{"compound": "In-Ga-Zn oxide (amorphous, 5:1:6 metal atomic ratio)", "system": "Ga atom (bonded to 4 O; 3.93 Å from the defect) at an O vacancy with one H 3.3 Å away (charge -1; as H on metal; the missing O was bonded to 2 In and 2 Zn; the metals nearest to the vacant site are In at 1.6 Å, Zn at 1.8 Å, Zn at 2.0 Å, Zn at 2.3 Å and Zn at 3.6 Å)", "method": "LAK on r2SCAN geometries", "remark": "such values missed their lab check; a learned potential made the glass; it may ionize in a larger cell; metals trap two of the electrons, and in HSE06 such forms are almost never as stable as charge +1", "quadrupole coupling C_Q of ⁷¹Ga [MHz]": -17.0}
{"compound": "α-cristobalite SiO2(101) with 4.9 Q³ silanols/nm²", "system": "Si atom (in H2IO3Si; bonded to H, O and I, and to O of the surface) of the adsorbed product of the step O-SiH2I* + O3 → O-SiHI(OOOH)* (earlier: SiH2I2 binds at O-H and loses I as HI), adsorbed at an areal density of 0.61/nm²", "method": "HSE06 ΔSCF on r2SCAN+rVV10 geometries", "remark": "its lab check passed, but had no case like this; the product may have lower forms", "core-level Si 2p3/2 binding energy (from the vacuum level of the adsorbate-free surface, calibrated to one measured line) [eV]": 108.50, "core-level Si 2p3/2 binding-energy shift (relative to the substrate's own line) [eV]": -0.19}
{"compound": "amorphous phase of As2Se3", "system": "reaction As-As + H2 → As-H + H-As of one molecule with one As-As bond, at one 2.54 Å bond picked for a low product, with the attacked As bonded to 2 Se and 1 As, and the leaving As to 2 Se and 1 As at angles of 84° and 114° to the bond", "method": "PBE0-D3(BJ) on r2SCAN+rVV10 geometries", "remark": "a learned potential made the glass", "theoretical gap of the cell at Γ (before the molecule comes) [eV]": 2.58, "theoretical gap of the cell at Γ (with the molecule beside it, before it reacts) [eV]": 2.54, "theoretical gap of the cell at Γ (in the product) [eV]": 2.69}
{"compound": "gaseous SiF3(StBu)", "system": "name: (tert-butanethiolato)trifluorosilane", "method": "G0W0@ωB97X-D3(BJ)//ωB97X-D3(BJ)", "binding energy of occupied level 13 (counted from the highest, with levels of like energy grouped) [eV]": 16.6, "binding energy of occupied level 14 (counted from the highest, with levels of like energy grouped) [eV]": 17.1, "binding energy of occupied level 15 (counted from the highest, with levels of like energy grouped) [eV]": 18.1, "binding energy of occupied level 16 (counted from the highest, with levels of like energy grouped) [eV]": 18.7, "binding energy of occupied level 17 (counted from the highest, with levels of like energy grouped) [eV]": 20.0}